Simulation summary

[OFR2] Co2PtCuO4 in P2/m (remark: doubtful: it includes the strain energy of another functional's geometry): E_mix (ref. PtCoO2 and CuCoO2, both R-3m) = 23.74 meV atom⁻¹
[PET-OMAD-S (machine-learned potential)] Co4PtCu3O8 in R-3m: E_mix (ref. PtCoO2 and CuCoO2, both R-3m) = 12.99 meV atom⁻¹